Calculated properties

Task: estimate the LAK on r2SCAN geometries result for an O atom (bonded to 2 In and 1 Zn; 3.34 Å from the defect) at interstitial H (charge -1; as a hydroxyl; nearest metals Zn at 2.3 Å, Zn at 2.5 Å, In at 2.6 Å, In at 2.6 Å and Ga at 3.0 Å) in amorphous phase of InGaZnO<sub>4</sub> (3 K/ps quench) (remark: such values missed their lab check; a learned potential made the glass; it may ionize in a larger cell; metals trap two of the electrons, and in HSE06 such forms are almost never as stable as charge +1).
Answer: ¹⁷O quadrupole coupling constant (C_Q) 4.43 MHz

Task: estimate the HSE06 on r2SCAN geometries result for an O atom (bonded to 3 Ga; to 2 Ga without the defect; 2.63 Å from the defect) at interstitial H (charge -1; as H on metal; nearest metals Ga at 1.6 Å, Ga at 2.4 Å, Ga at 2.6 Å, Ga at 2.9 Å and Ga at 2.9 Å) in Ga<sub>2</sub>O<sub>3</sub> in the amorphous phase (remark: such values missed their lab check; a learned potential made the glass; the structure isn't a minimum in HSE06; usually not the lowest form at this charge).
Answer: ¹⁷O quadrupole coupling constant (C_Q) 6.23 MHz

Task: estimate the LAK on r2SCAN geometries result for an O atom (bonded to 3 In and 1 Zn; 3.25 Å from the defect) at an O vacancy (charge 0; the missing O was bonded to 3 In and 1 Zn; nearest metals In at 1.2 Å, Zn at 2.1 Å, In at 2.3 Å, In at 3.1 Å and In at 3.2 Å) in amorphous In-Zn oxide (In:Zn = 1:2) (remark: such values missed their lab check; a learned potential made the glass; the structure isn't a minimum in HSE06).
Answer: ¹⁷O quadrupole coupling constant (C_Q) -2.18 MHz

Task: estimate the HSE06 on r2SCAN geometries result for an O atom (bonded to 1 In and 3 Zn at 1.89 to 2.48 Å) in amorphous phase of In-Ga-Zn-O with 1:1:4 cation stoichiometry (melt-quench model no. 4, without defects) (remark: such values missed their lab check; a learned potential made the glass).
Answer: ¹⁷O quadrupole coupling constant (C_Q) 3.97 MHz

Q: What does r²SCAN give for an O atom (bonded to 2 Ga and 1 Zn at 1.83 to 1.99 Å) (the lower in coupling of 2 such) in non-crystalline Ga-Zn oxide of metal composition Ga:Zn = 2:1 (melt-quench model no. 1, without defects) (remark: such values missed their lab check; a learned potential made the glass; the sign means little, as η is near 1)?
A: The ¹⁷O quadrupole coupling constant (C_Q) is -4.84 MHz and the asymmetry parameter of the nuclear quadrupole interaction is 0.95.

Task: estimate the LAK on r2SCAN geometries result for an O atom (bonded to 2 In and 2 Zn; 2.74 Å from the defect) at an O vacancy (charge +2; the missing O was bonded to 3 In and 1 Zn; nearest metals In at 2.1 Å, In at 2.2 Å, Zn at 2.4 Å, In at 2.8 Å and Zn at 3.5 Å) in amorphous phase of In-Ga-Zn-O with 1:1:2 cation stoichiometry (remark: such values missed their lab check; a learned potential made the glass; includes a lasting rearrangement of the glass).
Answer: ¹⁷O quadrupole coupling constant (C_Q) -1.45 MHz

Q: What does LAK on r2SCAN geometries give for an O atom (bonded to 3 In and 1 Ga; 3.95 Å from the defect) at interstitial H (charge -1; as a hydroxyl; nearest metals Zn at 2.6 Å, In at 2.6 Å, In at 2.7 Å, Ga at 2.8 Å and Ga at 3.1 Å) in amorphous phase of In-Ga-Zn-O with 4:2:3 cation stoichiometry (remark: such values missed their lab check; a learned potential made the glass; it may ionize in a larger cell; metals trap two of the electrons, and in HSE06 such forms are almost never as stable as charge +1)?
A: The ¹⁷O quadrupole coupling constant (C_Q) is 2.75 MHz.

Q: What does LAK on r2SCAN geometries give for an O atom (bonded to 1 In and 2 Zn; 3.84 Å from the defect) at interstitial H (charge -1; as a hydroxyl; nearest metals Zn at 2.5 Å, Zn at 2.6 Å, Zn at 2.7 Å, In at 2.8 Å and Zn at 3.0 Å) in non-crystalline In-Zn oxide of metal composition In:Zn = 1:1 (remark: such values missed their lab check; a learned potential made the glass; it may ionize in a larger cell; metals trap two of the electrons, and in HSE06 such forms are almost never as stable as charge +1; includes a lasting rearrangement of the glass)?
A: The ¹⁷O quadrupole coupling constant (C_Q) is 2.88 MHz.

Q: What does HSE06 on r2SCAN geometries give for an O atom (bonded to 3 In and 1 Zn; to 4 In without the defect; 2.97 Å from the defect) at interstitial H (charge -1; as H on metal; nearest metals Zn at 1.7 Å, In at 1.8 Å, Zn at 3.0 Å, In at 3.2 Å and In at 3.3 Å) in non-crystalline In-Zn oxide of metal composition In:Zn = 2:1 (remark: such values missed their lab check; a learned potential made the glass; usually not the lowest form at this charge; the sign means little, as η is near 1)?
A: The ¹⁷O quadrupole coupling constant (C_Q) is -1.60 MHz.

Task: estimate the LAK on r2SCAN geometries result for an O atom (bonded to 2 Ga and 1 Zn at 1.82 to 2.01 Å) in amorphous phase of In-Ga-Zn-O with 1:2:1 cation stoichiometry (melt-quench model no. 1, without defects) (remark: such values missed their lab check; a learned potential made the glass).
Answer: ¹⁷O quadrupole coupling constant (C_Q) 4.62 MHz

Task: estimate the LAK on r2SCAN geometries result for an O atom (bonded to 2 Ga and 2 Zn; 3.10 Å from the defect) at an O vacancy holding two H (charge +2; as one H on metal and a hydroxyl; the missing O was bonded to 2 Ga and 1 Zn; nearest metals Ga at 1.8 Å, Ga at 1.9 Å, Zn at 2.1 Å, Ga at 2.5 Å and Ga at 3.7 Å) in amorphous phase of In-Ga-Zn-O with 2:1:1 cation stoichiometry (remark: such values missed their lab check; a learned potential made the glass).
Answer: ¹⁷O quadrupole coupling constant (C_Q) -3.13 MHz

Q: What does r²SCAN give for an O atom (bonded to 3 In and 1 Ga at 1.90 to 2.43 Å) in non-crystalline In-Ga oxide of metal composition In:Ga = 2:1 (melt-quench model no. 1, without defects) (remark: such values missed their lab check; a learned potential made the glass)?
A: The ¹⁷O quadrupole coupling constant (C_Q) is -3.09 MHz and the asymmetry parameter of the nuclear quadrupole interaction is 0.86.